Computed values

AlN, hafnium-for-aluminum substitution, charge 0, spin 1/2, about Cs symmetry, nucleus: Al with 4 N at 1.90 to 1.92 Å, 2.98 Å from the atom with the most spin, mean of 2 alike; HSE06 (remark: the isotropic part lacks core polarization); isotropic hyperfine parameter a for ²⁷Al: 7.27 MHz; ²⁷Al dipolar hyperfine coupling b (A$_{∥}$ = a$_{iso}$ + 2b): 7.85 MHz
α-Al$_{2}$O$_{3}$ [R$\bar{3}$c], complex of a calcium-for-aluminum substitution and an aluminum vacancy, charge -3, spin 1/2, about C1 symmetry, nucleus: Al with 6 O at 1.82 to 1.97 Å, 3.86 Å from the atom with the most spin; PBEsol on HSE06 geometries (remark: the isotropic part lacks core polarization); isotropic hyperfine parameter a for ²⁷Al: 14.1 MHz; ²⁷Al dipolar hyperfine coupling b (A$_{∥}$ = a$_{iso}$ + 2b): 3.99 MHz